DFT results

| Compound | Space group | Method | Density of states within about 0.2 eV of the Fermi level [states/eV per atom] |
|---|---|---|---|
| TiAlNb₂C₄ | C2/m | r2SCAN+SOC | 0.196 |